DFT results

[r2SCAN meta-GGA] YScAl2O6 in C2/c: shear elastic modulus = 77 GPa, modulus of elasticity = 196 GPa
[r2SCAN meta-GGA] K4CdSbP in R3m: shear elastic modulus = 7 GPa, modulus of elasticity = 18 GPa
[r2SCAN meta-GGA] Cr2V3N3 in I4/mmm, no spin: shear elastic modulus = 171 GPa, modulus of elasticity = 434 GPa
[r2SCAN+U] BaW2O6 in C2/m: shear elastic modulus = 32 GPa, modulus of elasticity = 87 GPa
[r2SCAN meta-GGA] Co2Ti3N3 in I4/mmm: shear elastic modulus = 159 GPa, modulus of elasticity = 395 GPa
[r2SCAN meta-GGA] Mn2RuP3 in Pnma: shear elastic modulus = 108 GPa, modulus of elasticity = 249 GPa
[r2SCAN meta-GGA] W2MnB2 in P4/mbm: shear elastic modulus = 208 GPa, modulus of elasticity = 511 GPa
[r2SCAN meta-GGA] Sr9Mo7O24 in R-3: shear elastic modulus = 72 GPa, modulus of elasticity = 187 GPa
[r2SCAN meta-GGA] defect chalcopyrite HgAl2Se4 in I-4: shear elastic modulus = 21 GPa, modulus of elasticity = 53 GPa
[r2SCAN meta-GGA] Zn2PN3 in P63mc: shear elastic modulus = 94 GPa, modulus of elasticity = 241 GPa
[r2SCAN+U] BaLaCoRuO6 in P-1: shear elastic modulus = 41 GPa, modulus of elasticity = 112 GPa
[r2SCAN meta-GGA] Mn3Al2B3 in Cmcm: shear elastic modulus = 125 GPa, modulus of elasticity = 286 GPa
[r2SCAN meta-GGA] Cr2Mn3H5 in P-3m1: shear elastic modulus = 102 GPa, modulus of elasticity = 238 GPa
[r2SCAN meta-GGA] In2GaVO6 in P-6m2: shear elastic modulus = 75 GPa, modulus of elasticity = 200 GPa
[r2SCAN meta-GGA] Co3Rh5 in R-3m: shear elastic modulus = 114 GPa, modulus of elasticity = 295 GPa
[r2SCAN meta-GGA] Ti5VCrBi in Amm2: shear elastic modulus = 45 GPa, modulus of elasticity = 118 GPa
[r2SCAN+U] FeMoF6 in C2/m: shear elastic modulus = 26 GPa, modulus of elasticity = 60 GPa
[r2SCAN meta-GGA] NaCl-type LaO: shear elastic modulus = 65.9 GPa, modulus of elasticity = 170 GPa
[r2SCAN meta-GGA] TiNi in Cc: shear elastic modulus = 38.8 GPa, modulus of elasticity = 107 GPa; vs experiment: TiNi (austenite, Pm-3m): Young's modulus 83 GPa (approximate); TiNi (phase not stated): shear modulus 27 GPa (parent (austenite) phase)
[r2SCAN meta-GGA] Lu3GaC in Pm-3m: shear elastic modulus = 83.6 GPa, modulus of elasticity = 194 GPa
[r2SCAN meta-GGA] Al2CO in Pna21: shear elastic modulus = 92 GPa, modulus of elasticity = 233 GPa
[r2SCAN meta-GGA] Cr2WO7 in Cm: shear elastic modulus = 52 GPa, modulus of elasticity = 140 GPa
[r2SCAN+U] KLaV2O6 in C2: shear elastic modulus = 95 GPa, modulus of elasticity = 242 GPa
[r2SCAN+rVV10] Mg2BN2F in R-3m: shear elastic modulus = 29 GPa, modulus of elasticity = 79 GPa